First-principles data

According to r²SCAN+rVV10, In6P2AsSb3 (P3m1) has a volume per atom of 30 A^3/atom.
At the optB86b-vdW level, Hf2GaC (R-3m) shows a volume per atom of 16 A^3/atom.
According to SevenNet-l3i5 (machine-learned potential), IrZn2Ge (P63/mmc) has a VRH shear modulus G of 21.73 GPa, a Young's modulus (Voigt–Reuss–Hill average) of 61.43 GPa, an elastic stiffness constant C11 of 155.4 GPa, an elastic stiffness constant C12 of 125.0 GPa, an elastic stiffness constant C13 of 82.10 GPa and an elastic stiffness constant C33 of 181.0 GPa.
At the r²SCAN level, Ti6Al3C2N (Cm) (+1.2% biaxial strain in the (010) plane) (remark: without LO-TO splitting) shows a highest optical phonon frequency at Γ of 685 cm⁻¹.
According to LDA+U, YCsO2 (P63/mmc) (remark: without LO-TO splitting) has a highest optical phonon frequency at Γ of 523 cm⁻¹.
At the GGA-PBEsol level, potassium lithium sulphate (KLiSO4) (F-43m) shows a νH of 0.424.
At the vdW-DF-cx level, Ca2PdNiZn (Imm2) (under 20 GPa pressure) shows a volume per atom of 16 A^3/atom.
According to GW (G₀W₀@PBE), ordered AlAs0.5Sb0.5 (P3m1) (under biaxial strain of -2.4% in the (10-10) plane) has a calculated min. direct gap of 0.921 eV.
According to r²SCAN, Ba2Sr2P2O (I4/mmm) (+2% biaxial strain in the (001) plane) has a strain energy Es of 7.997 meV/atom and a ⟨σ∥⟩ (tension positive) of 2.157 GPa.
At the r²SCAN level, LiAlI4 (I-4) shows a volumetric mass density of 3.646 g/cc, an average nearest-neighbor distance of 2.594 Å, a unit-cell parameter a of 6.527 Å and a mean distance between the lithium site and the 4 closest atoms of 2.785 Å.
At the r²SCAN level, Mg2Ga (P-62m) shows an electronic density of states near the Fermi level (within about 0.2 eV) of 0.268 states/eV per atom.
At the GGA-PBEsol level, Cu2InBTeSe3 (P1) shows an incompressibility of 72 GPa.